We ran r²SCAN+rVV10 on Na₄OI₂(001) covered by Mo(110), coincidence cell 2 and found that its shortest distance across is 3.11 Å and its interface dipole is 1.97 eV.
We ran r²SCAN+rVV10 on BaMg₂P₂(0001) covered by NdZn(111) and found that its shortest distance across is 2.48 Å and its interface dipole is 0.836 eV.
We ran r²SCAN+rVV10 on Cmcm TaB(010) on R-3m TlSbTe2(10-14) and found that its shortest distance across is 2.80 Å and its interface dipole is -0.118 eV.
We ran r²SCAN+rVV10 on Si(100) covered by AgYTe₂(100) and found that its shortest distance across is 2.47 Å and its interface dipole is 0.467 eV.
When RuSi(110) covered by LuPd(110) is calculated with r²SCAN+rVV10, the shortest distance across is 2.34 Å and the interface dipole is -1.71 eV.
We ran r²SCAN+rVV10 on Ag₂BaSnSe₄(001) covered by TiSe₂(0001) and found that its shortest distance across is 3.08 Å and its interface dipole is 0.636 eV.
We ran r²SCAN+rVV10 on Pbam Pb3O4(100) on Pn-3m SiC2N4(110) and found that its shortest distance across is 1.62 Å and its interface dipole is 0.217 eV.
When Fm-3m Ag(111) on Pnna BiTaO4(010) is calculated with r²SCAN+rVV10, the shortest distance across is 2.95 Å and the interface dipole is 0.968 eV.
We ran r²SCAN+rVV10 on SiO₂(100) (P4₁2₁2) covered by Cu₂SnTe₃(010) and found that its shortest distance across is 1.95 Å.
We ran r²SCAN+rVV10 on Cmcm HfGe2(010) on Fm-3m CdO(100) and found that its shortest distance across is 1.94 Å and its interface dipole is 0.139 eV.
We ran r²SCAN+rVV10 on SrZn₂As₂(0001) covered by Hf(0001) and found that its shortest distance across is 2.67 Å and its interface dipole is 0.641 eV.
When YB₁₂(111) covered by Ag(111) is calculated with r²SCAN+rVV10, the shortest distance across is 2.28 Å.